Calculated properties

## tetragonal KN3 (I4/mcm)
GW (G0W0 from HSE06) results
theoretical bandgap: 7.61 eV

## hexagonal Sr2Si3Al (P-6m2, no. 187), lattice fixed to that of Sr2Ga3Al
HSE06 hybrid DFT results
theoretical bandgap: 0.00 eV

## antiperovskite Mn4N
PBEsol+DMFT results
theoretical bandgap: 0.00 eV

## monoclinic Pb4O2SBr2 (C2/m, no. 12)
DFT (PBEsol) results
theoretical bandgap: 1.57 eV

## tetragonal WMoRu (P4/nmm, no. 129)
HSE06 hybrid DFT results
theoretical bandgap: 0.00 eV

## hexagonal ordered WSe1.5Te0.5 (P-6m2, no. 187)
HSE06+D3(BJ) results
theoretical bandgap: 0.99 eV

## CsNa2RhCl6 (R-3)
MN12-SX results
theoretical bandgap: 4.33 eV

## W2Ru6Al3Ga (I4mm)
SCAN+rVV10 results
theoretical bandgap: 0.00 eV

## ScAl2N3 (I-4m2)
DFT-LDA results
theoretical bandgap: 2.28 eV

## RbNaMg2As2 (P4mm)
SG4 results
theoretical bandgap: 0.77 eV

## orthorhombic ordered Rb0.5Li0.5Br (Immm, no. 71)
WC results
theoretical bandgap: 4.15 eV

## trigonal SnPtS4 (P-3m1, no. 164)
HSE06+D3(BJ) results
theoretical bandgap: 1.60 eV